DFT results

With r2SCAN, we obtain for the basal 30° Shockley partial in hexagonal GaN (gallium mononitride) (space group P6_3mc) (Burgers vector 1/3⟨1-100⟩, line along ⟨11-20⟩, glide plane (0001), core structure: Ga core: glide set, with its core atoms paired along the line; N core: glide set, unreconstructed, dipole array with cores 15 Å apart) (remark: not checked against measurements; the cell has little or no gap, so it may not be converged) a shortest Ga-N bond (at the Ga core) of 1.90 Å, a longest Ga-N bond (at the Ga core) of 2.02 Å and a Ga-Ga bond length (at the Ga core) of 2.65 Å.